harmonic transition-state theory on rev-vdW-DF2 run on CH3O* dissociation to HCHO* + H* at the (10-15) surface of ruthenium (remark: this method missed its lab check on barriers) finished: log10 k_fwd (s⁻¹) at 200 °C = 8.2, log10 k_fwd (s⁻¹) at 300 °C = 8.9, log10 k_fwd (s⁻¹) at 400 °C = 9.4, log10 of the reverse rate constant in s⁻¹ at 300 °C, per site at unit coverages = 7.1
harmonic transition-state theory on rev-vdW-DF2 run on SiOH* dissociation to OH* + Si* at the (110) surface of molybdenum (remark: this method missed its lab check on barriers) finished: log10 k_fwd (s⁻¹) at 200 °C = 4.0, log10 k_fwd (s⁻¹) at 300 °C = 5.4, log10 k_fwd (s⁻¹) at 400 °C = 6.3, log10 of the reverse rate constant in s⁻¹ at 300 °C, per site at unit coverages = 3.8
harmonic transition-state theory on r2SCAN+rVV10//rev-vdW-DF2 run on surface reaction CH2NH2* → CH2NH* + H* on the Si-terminated IrSi(011) surface (axes b < a < c) (remark: the same calculation in rev-vdW-DF2 missed its lab check on barriers) finished: log10 k_fwd (s⁻¹) at 200 °C = 4.2, log10 k_fwd (s⁻¹) at 300 °C = 5.8, log10 k_fwd (s⁻¹) at 400 °C = 6.9, log10 of the reverse rate constant in s⁻¹ at 300 °C, per site at unit coverages = 5.3
harmonic transition-state theory on optB88-vdW//rev-vdW-DF2 run on HCN_ads → CH_ads + N_ads on silicon-terminated NbSi2(10-12) (remark: the same calculation in rev-vdW-DF2 missed its lab check on barriers; the barrier may be far too high, as the path may not begin at the reactant's lowest pose) finished: log10 k_fwd (s⁻¹) at 200 °C = 4.0, log10 k_fwd (s⁻¹) at 300 °C = 5.7, log10 k_fwd (s⁻¹) at 400 °C = 6.8, log10 of the fraction of gas-phase collisions with the surface that lead to reaction at 300 °C = 0.0
harmonic transition-state theory on r2SCAN+rVV10//rev-vdW-DF2 run on the reaction BHOH* → BOH* + H* on W(110) (remark: the same calculation in rev-vdW-DF2 missed its lab check on barriers) finished: log10 k_fwd (s⁻¹) at 200 °C = 12.4, log10 k_fwd (s⁻¹) at 300 °C = 12.5, log10 k_fwd (s⁻¹) at 400 °C = 12.7, log10 of the reverse rate constant in s⁻¹ at 300 °C, per site at unit coverages = 9.4
harmonic transition-state theory on rev-vdW-DF2 run on Ti(CH3)2* decomposition to Ti(CH3)* and CH3* over the Si-terminated (210) facet of TiSi (lattice parameters ordered b < c < a) (remark: this method missed its lab check on barriers) finished: log10 k_fwd (s⁻¹) at 200 °C = 1.1, log10 k_fwd (s⁻¹) at 300 °C = 3.0, log10 k_fwd (s⁻¹) at 400 °C = 4.4, log10 of the reverse rate constant in s⁻¹ at 300 °C, per site at unit coverages = 10.7
harmonic transition-state theory on rev-vdW-DF2 run on c-[CCHCH(O)CHCHCH]* + O* → c-[CCCH(O)CHCHCH]* + OH* on Rh(211) (remark: this method missed its lab check on barriers) finished: log₁₀(k_1/s⁻¹), forward step, per site with θ = 1 for each adsorbed reactant, T = 200 °C = 1.2, log₁₀(k_1/s⁻¹), forward step, per site with θ = 1 for each adsorbed reactant, T = 300 °C = 3.3, log₁₀(k_1/s⁻¹), forward step, per site with θ = 1 for each adsorbed reactant, T = 400 °C = 4.7, log10 of the reverse rate constant in s⁻¹ at 300 °C, per site at unit coverages = -1.3
harmonic transition-state theory on optB88-vdW//rev-vdW-DF2 run on the reaction N2H4* → 2 NH2* on Ir(211) (remark: the same calculation in rev-vdW-DF2 missed its lab check on barriers) finished: log10 k_fwd (s⁻¹) at 200 °C = 12.6, log10 k_fwd (s⁻¹) at 300 °C = 12.8, log10 k_fwd (s⁻¹) at 400 °C = 12.9, log10 of the reverse rate constant in s⁻¹ at 300 °C, per site at unit coverages = -9.2, log10 of the fraction of gas-phase collisions with the surface that lead to reaction at 300 °C = 0.0
harmonic transition-state theory on RPBE//rev-vdW-DF2 run on cyclo[CH(SiI2)CHCHCHCH](ad) → C5H5(ad) + SiI2(ad) step on the Si termination of hexagonal MoSi2(10-11) (remark: the surface itself rearranges) finished: log10 k_fwd (s⁻¹) at 200 °C = 5.9, log10 k_fwd (s⁻¹) at 300 °C = 7.3, log10 k_fwd (s⁻¹) at 400 °C = 8.3, log10 of the reverse rate constant in s⁻¹ at 300 °C, per site at unit coverages = 2.3
harmonic transition-state theory on r2SCAN+rVV10//rev-vdW-DF2 run on the reaction AlCl3I* → AlCl3* + I* on Al-terminated Al3Ta(110) (remark: the same calculation in rev-vdW-DF2 missed its lab check on barriers) finished: log10 k_fwd (s⁻¹) at 200 °C = 6.3, log10 k_fwd (s⁻¹) at 300 °C = 7.4, log10 k_fwd (s⁻¹) at 400 °C = 8.1, log10 of the reverse rate constant in s⁻¹ at 300 °C, per site at unit coverages = -1.8
harmonic transition-state theory on rev-vdW-DF2 run on scission of CH3CC* into CH2CC* and H* on Si-terminated MnP-type RhSi(011) (cell axes ordered b < a < c) (remark: this method missed its lab check on barriers) finished: log10 k_fwd (s⁻¹) at 200 °C = -4.3, log10 k_fwd (s⁻¹) at 300 °C = -1.3, log10 k_fwd (s⁻¹) at 400 °C = 0.9, log10 of the reverse rate constant in s⁻¹ at 300 °C, per site at unit coverages = 5.1
harmonic transition-state theory on optB88-vdW//rev-vdW-DF2 run on SiCl3F_ads → SiCl2F_ads + Cl_ads on silicon-terminated Mo3Si(110) (remark: the same calculation in rev-vdW-DF2 missed its lab check on barriers; DFT didn't follow the whole path) finished: log10 k_fwd (s⁻¹) at 200 °C = 9.1, log10 k_fwd (s⁻¹) at 300 °C = 9.6, log10 k_fwd (s⁻¹) at 400 °C = 10.0, log10 of the reverse rate constant in s⁻¹ at 300 °C, per site at unit coverages = 0.8, log10 of the fraction of gas-phase collisions with the surface that lead to reaction at 300 °C = -2.3
harmonic transition-state theory on RPBE//rev-vdW-DF2 run on HCO* → CH* + O* on Ru/Si-terminated RuSi(110) with the CsCl structure finished: log10 k_fwd (s⁻¹) at 200 °C = -0.6, log10 k_fwd (s⁻¹) at 300 °C = 1.6, log10 k_fwd (s⁻¹) at 400 °C = 3.2, log10 of the reverse rate constant in s⁻¹ at 300 °C, per site at unit coverages = 1.8
harmonic transition-state theory on rev-vdW-DF2 run on *Mo(HF)(NH)F2 → *Mo(NH)F2 + *HF on β-Mo2N(001) (Mo/N-terminated) (remark: this method missed its lab check on barriers) finished: log10 k_fwd (s⁻¹) at 200 °C = 9.3, log10 k_fwd (s⁻¹) at 300 °C = 10.1, log10 k_fwd (s⁻¹) at 400 °C = 10.6, log10 of the reverse rate constant in s⁻¹ at 300 °C, per site at unit coverages = 5.5
harmonic transition-state theory on optB88-vdW//rev-vdW-DF2 run on scission of surface-bound CH2NH into surface-bound CH2 and NH on Ni(111) (remark: the same calculation in rev-vdW-DF2 missed its lab check on barriers) finished: log10 k_fwd (s⁻¹) at 200 °C = 5.2, log10 k_fwd (s⁻¹) at 300 °C = 6.6, log10 k_fwd (s⁻¹) at 400 °C = 7.6, log10 of the reverse rate constant in s⁻¹ at 300 °C, per site at unit coverages = 1.6, log10 of the fraction of gas-phase collisions with the surface that lead to reaction at 300 °C = -0.5
harmonic transition-state theory on rev-vdW-DF2 run on the reaction Al(CH3)2ClF* → Al(CH3)2F* + Cl* on Al-terminated RuAl(100) (remark: this method missed its lab check on barriers) finished: log10 k_fwd (s⁻¹) at 200 °C = 10.4, log10 k_fwd (s⁻¹) at 300 °C = 10.5, log10 k_fwd (s⁻¹) at 400 °C = 10.6, log10 of the reverse rate constant in s⁻¹ at 300 °C, per site at unit coverages = 11.1
harmonic transition-state theory on r2SCAN+rVV10//rev-vdW-DF2 run on Co(CH2CHCH2)* dissociation to Co(CH2CHCH)* + H* at the (0001) surface of cobalt (remark: the same calculation in rev-vdW-DF2 missed its lab check on barriers) finished: log10 k_fwd (s⁻¹) at 200 °C = 7.5, log10 k_fwd (s⁻¹) at 300 °C = 8.6, log10 k_fwd (s⁻¹) at 400 °C = 9.3, log10 of the reverse rate constant in s⁻¹ at 300 °C, per site at unit coverages = 5.8
harmonic transition-state theory on RPBE//rev-vdW-DF2 run on reaction Pt(CH3)(cod)* → Pt(CH3)* + cod* on Si-terminated PtSi(011) (axes b < a < c), cod: 1,5-cyclooctadiene (remark: a much lower path may exist; DFT didn't follow the whole path) finished: log10 k_fwd (s⁻¹) at 200 °C = 0.0, log10 k_fwd (s⁻¹) at 300 °C = 2.6, log10 k_fwd (s⁻¹) at 400 °C = 4.4, log10 of the reverse rate constant in s⁻¹ at 300 °C, per site at unit coverages = -8.7
harmonic transition-state theory on RPBE//rev-vdW-DF2 run on the reaction CCCHCCC* → CCHCC* + C2* on Al/Ir-terminated IrAl(110) finished: log10 k_fwd (s⁻¹) at 200 °C = -3.8, log10 k_fwd (s⁻¹) at 300 °C = -0.9, log10 k_fwd (s⁻¹) at 400 °C = 1.1, log10 of the reverse rate constant in s⁻¹ at 300 °C, per site at unit coverages = 1.2
harmonic transition-state theory on optB88-vdW//rev-vdW-DF2 run on the reaction AlH3* + NiCl2* → AlH3Cl* + NiCl* on Al/Ni-terminated NiAl(110) (remark: the same calculation in rev-vdW-DF2 missed its lab check on barriers; the saddle has no imaginary mode on a rigid slab; close to its periodic image, so may depend on the cell's size; the saddle is only one stage's, and another may be higher; DFT didn't follow the whole path) finished: log₁₀(k_1/s⁻¹), forward step, per site with θ = 1 for each adsorbed reactant, T = 200 °C = 10.9, log₁₀(k_1/s⁻¹), forward step, per site with θ = 1 for each adsorbed reactant, T = 300 °C = 11.3, log₁₀(k_1/s⁻¹), forward step, per site with θ = 1 for each adsorbed reactant, T = 400 °C = 11.6, log10 of the reverse rate constant in s⁻¹ at 300 °C, per site at unit coverages = 7.8
harmonic transition-state theory on RPBE//rev-vdW-DF2 run on elementary step cyclo[CH(SiCl)CHCHCHCH]* → C5H5* + SiCl* on C49-TiSi2(021) (Si termination, cell axes a < c < b) finished: log10 k_fwd (s⁻¹) at 200 °C = 7.8, log10 k_fwd (s⁻¹) at 300 °C = 8.9, log10 k_fwd (s⁻¹) at 400 °C = 9.7, log10 of the reverse rate constant in s⁻¹ at 300 °C, per site at unit coverages = 6.6
harmonic transition-state theory on r2SCAN+rVV10//rev-vdW-DF2 run on the reaction HCl* + O* → OH* + Cl* on Si-terminated Mo5Si3(110) (remark: the same calculation in rev-vdW-DF2 missed its lab check on barriers) finished: log₁₀(k_1/s⁻¹), forward step, per site with θ = 1 for each adsorbed reactant, T = 200 °C = 10.9, log₁₀(k_1/s⁻¹), forward step, per site with θ = 1 for each adsorbed reactant, T = 300 °C = 11.0, log₁₀(k_1/s⁻¹), forward step, per site with θ = 1 for each adsorbed reactant, T = 400 °C = 11.0, log10 of the reverse rate constant in s⁻¹ at 300 °C, per site at unit coverages = 2.1
harmonic transition-state theory on rev-vdW-DF2 run on splitting of chemisorbed or physisorbed Al(CH3)2 into Al(CH3)* + CH3* on aluminum-terminated θ-CuAl2(001) (remark: this method missed its lab check on barriers) finished: log10 k_fwd (s⁻¹) at 200 °C = 12.0, log10 k_fwd (s⁻¹) at 300 °C = 12.1, log10 k_fwd (s⁻¹) at 400 °C = 12.2, log10 of the reverse rate constant in s⁻¹ at 300 °C, per site at unit coverages = 9.2
harmonic transition-state theory on rev-vdW-DF2 run on reaction CH2CHCH2NC(a) → CH2CHCHNC(a) + H(a) on δ-Ni2Si(100), Ni termination, b < a < c axis convention (remark: this method missed its lab check on barriers) finished: log10 k_fwd (s⁻¹) at 200 °C = 4.8, log10 k_fwd (s⁻¹) at 300 °C = 6.2, log10 k_fwd (s⁻¹) at 400 °C = 7.3, log10 of the reverse rate constant in s⁻¹ at 300 °C, per site at unit coverages = 7.8
harmonic transition-state theory on r2SCAN+rVV10//rev-vdW-DF2 run on Rh(CH3NC(CH3)NCH2)* → Rh* + CH3NC(CH3)NCH2* over the Al/Rh-terminated RhAl (110) surface (remark: the same calculation in rev-vdW-DF2 missed its lab check on barriers; an earlier saddle may be higher) finished: log10 k_fwd (s⁻¹) at 200 °C = 8.0, log10 k_fwd (s⁻¹) at 300 °C = 8.7, log10 k_fwd (s⁻¹) at 400 °C = 9.3, log10 of the reverse rate constant in s⁻¹ at 300 °C, per site at unit coverages = 9.1
harmonic transition-state theory on optB88-vdW//rev-vdW-DF2 run on the reaction Ti(CH2)* → Ti* + CH2* on Al-terminated γ-TiAl(110) (remark: the same calculation in rev-vdW-DF2 missed its lab check on barriers; the saddle has no imaginary mode on a rigid slab; the barrier may be too low, as DFT didn't follow the whole path) finished: log10 k_fwd (s⁻¹) at 200 °C = 3.4, log10 k_fwd (s⁻¹) at 300 °C = 5.1, log10 k_fwd (s⁻¹) at 400 °C = 6.3, log10 of the reverse rate constant in s⁻¹ at 300 °C, per site at unit coverages = 7.8
harmonic transition-state theory on optB88-vdW//rev-vdW-DF2 run on reaction of adsorbed Ta(CH3)2(NH2)Cl2 with adsorbed H to form adsorbed Ta(CH3)(NH2)Cl2 and CH4 on the N-terminated (10-11) surface of ε-TaN (remark: the same calculation in rev-vdW-DF2 missed its lab check on barriers) finished: log₁₀(k_1/s⁻¹), forward step, per site with θ = 1 for each adsorbed reactant, T = 200 °C = -2.0, log₁₀(k_1/s⁻¹), forward step, per site with θ = 1 for each adsorbed reactant, T = 300 °C = 0.7, log₁₀(k_1/s⁻¹), forward step, per site with θ = 1 for each adsorbed reactant, T = 400 °C = 2.6, log10 of the reverse rate constant in s⁻¹ at 300 °C, per site at unit coverages = -1.5
harmonic transition-state theory on optB88-vdW//rev-vdW-DF2 run on the reaction BH2OCH(CH2N(CH3)2)(CH3)* → BHOCH(CH2N(CH3)2)(CH3)* + H* on Cu(111) (remark: the same calculation in rev-vdW-DF2 missed its lab check on barriers) finished: log10 k_fwd (s⁻¹) at 200 °C = 10.0, log10 k_fwd (s⁻¹) at 300 °C = 10.5, log10 k_fwd (s⁻¹) at 400 °C = 10.9, log10 of the reverse rate constant in s⁻¹ at 300 °C, per site at unit coverages = 10.5, log10 of the fraction of gas-phase collisions with the surface that lead to reaction at 300 °C = -1.1